{"compound": "ScTiPdPt", "space_group": "F-43m", "method": "r2SCAN", "real part ε1 of the complex permittivity for 633 nm light": -6.2, "ε2 at 633 nm": 7.3}